Simulation summary

wurtzite gallium nitride, complex formed by cadmium substituting for gallium and manganese substituting for gallium, charge 0, spin 3/2, about Cs symmetry, nucleus: Ga with 4 N at 1.93 to 2.00 Å, 3.17 Å from the atom with the most spin; HSE (remark: the isotropic part lacks core polarization); principal ⁶⁹Ga hyperfine value (smallest in size) 16.4 MHz; principal ⁶⁹Ga hyperfine value (middle in size) 16.6 MHz; principal ⁶⁹Ga hyperfine value (largest in size) 19.0 MHz
gas-phase dissociative ionization e⁻ + WO2(OtBu)2 → WO2(OtBu) + OtBu⁺ (rearranged) + 2 e⁻; PBE0-D3(BJ)//ωB97X-D3(BJ) (remark: not checked against measurements); thermochemical threshold energy at 0 K 10.62 eV
Ge(111), with one Cl on each top Ge atom, after adsorbing 1.6 O per nm², 1.25 nm² cell; rev-vdW-DF2//r²SCAN+rVV10 (remark: a rebuilt layer, which a real surface needn't reach; r2SCAN+rVV10 missed its lab check on level shifts); shift of the vacuum level from the unmodified surface (against the potential deep in the slab) 0.09 eV
a-Ga-Zn-O (cation ratio Ga:Zn = 2:1), O atom (bonded to 3 Ga; 3.99 Å from the defect) at an O vacancy (charge 0; the missing O was bonded to 3 Ga; nearest metals Ga at 1.3 Å, Ga at 1.8 Å, Ga at 2.9 Å, Zn at 3.4 Å and Ga at 3.5 Å); r²SCAN (remark: not checked against measurements; a learned potential made the glass; includes a lasting rearrangement of the glass; with the core hole its sign may differ); initial-state O 1s binding-energy shift (relative to its element's mean in the defect-free film) 0.24 eV; initial-state O 1s binding-energy shift (relative to the same atom without the defect) 0.03 eV
SiO2/Si(001), Si atom (bonded to 3 Si at 2.34 to 2.40 Å and 1 As at 2.39 Å; bonded to the added As; 1.9 Å into the Si from the interface) at a Si dangling bond (backed by three Si, a model of the Pb1 centre) with As in place of the Si (charge 0; 0.5 Å into the Si from the interface) in a stack; HSE06 ΔSCF (remark: atoms' shifts narrowly missed their lab check; one small model of the interface; the frozen core made Si's shifts 12% too large in test molecules); core-level Si 2p binding-energy shift (relative to the mean line inside the Si without the defect) 0.21 eV
single interstitial Ir atom in a-MgSiO3, in charge state 0, mean value across supercells; PBEsol on r²SCAN geometries (remark: not checked against measurements; a learned potential made the glass); barrier to migrate 10 Å from its lowest site 2.23 eV
C substituted for Si at the Σ3 (111)[1-10] STGB in cubic fluorite-type NiSi2, 1 solute atom per 0.88 nm²; RPBE (remark: not checked against measurements); segregation energy from its most stable form, off the lattice sites beside an empty Si site, in bulk NiSi2 (negative if bound) (most stable site) -0.18 eV
a-In-Zn-O (cation ratio In:Zn = 1:2), Zn atom (bonded to 4 O; 2.73 Å from the defect) at an O vacancy holding one H (charge +1; as H on metal; the missing O was bonded to 2 In and 2 Zn; nearest metals Zn at 1.9 Å, In at 2.1 Å, In at 2.2 Å, Zn at 2.7 Å and Zn at 3.4 Å); r²SCAN (remark: such values missed their lab check; a learned potential made the glass; includes a lasting rearrangement of the glass); quadrupole coupling C_Q of ⁶⁷Zn 26.6 MHz; field-gradient asymmetry η 0.27
TaN (P-6m2), Mn on N's site; r²SCAN (remark: not checked against measurements); solution energy (against bulk Mn and N2) 8.39 eV
amorphous SiO2 with 4.1 OH per nm², band of the rock of CH3 bonded to N (the 3rd highest in wavenumber of 4 such; 2 modes per cell) at the reacting site after the step O-H* + SiMe2(NMe2)2 → O-SiMe(NMe2)2* + CH4, 1.5 nm² cell; r²SCAN+rVV10 (remark: one small patch, and a learned potential made the glass; the product may have lower forms); share of the named motion in the band 75 %
HfO2(-111) (monoclinic, fluorinated, F coverage 18.3 nm⁻²), C atom (bonded to 3 H and N; C-N 1.45 Å; one of 9 alike) of intact adsorbed Ta(NMe2)5, adsorbed at a surface density of 0.76 × 10¹⁴ per cm²; r²SCAN+rVV10 (remark: the surface is metastable, as it has a lower form; a bond of the surface opens); shortest bond length C-H 1.09 Å; longest bond length C-H 1.10 Å; height above the adsorbate-free surface's top heavy atom 5.1 Å
Hf-N scission by HF2⁻ at an oxidized Hf nitride surface (aqueous, cluster model HfF3-NHHf(OH)3), 1 M etchant, 3 more waters treated explicitly, bond from the metal to the incoming group forms first; B3LYP-D4/C-PCM (remark: this method missed its lab check; the metal has fewer neighbors than in many solids, so may react far more easily than its film; the metal may hold too few waters; ωB97M-V's barriers on metals are below measured ones; forms with a further bridge, which can be much lower, were left out); Gibbs energy rise at 25 °C (between the two points that set ωB97M-V's barrier) 68.3 kJ/mol
aqueous cleavage of the Si-O bond of the silicon oxynitride cluster model Si(NH2)2(OH)-OSiH3 by HF with HCl, 3 additional explicit water molecules, 1 M preassociated etchant, associative pathway; ωB97M-V/SMD//B3LYP-D4 (remark: this method missed its lab check); electronic energy of the sixth intermediate relative to the separated reactants (adduct) -178.7 kJ/mol; electronic energy of the seventh transition state relative to the separated reactants (Si-O breaks) -167.6 kJ/mol; electronic energy of the product complex relative to the separated reactants -188.3 kJ/mol
adsorbate-free β-Si3N4(10-10), C atom (bonded to 3 H and O) of intact adsorbed MeOH, adsorbed at a surface density of 0.76 × 10¹⁴ per cm²; PBEsol ΔSCF on r²SCAN+rVV10 geometries (remark: not checked against measurements; less sure, as electrons probably drifted into a level that the hole pulls down); core-level C 1s binding-energy shift (relative to C bonded to 3 H and O in gaseous MeOH) 1.31 eV
N on O's site near the interface of amorphous HfO2 on amorphous InGaZn4O7, 0.8 Å into the amorphous InGaZn4O7 from interface 2, at a site bonded to 1 Hf + 1 In + 2 Zn; TASK (remark: one site in one model; a metastable level in HSE06; includes a wider rearrangement of the stack; not converged with the cell's size; the same calculation in HSE06 missed its lab check); transition level above valence band of amorphous InGaZn4O7 (+3/+2) 1.12 eV
NbSi2 (P6222), Al migration by the vacancy mechanism, on Si's site, paired with a vacancy of Si; optB86b-vdW on r²SCAN geometries (remark: not checked against measurements); solute-vacancy binding energy (positive if they attract) -0.01 eV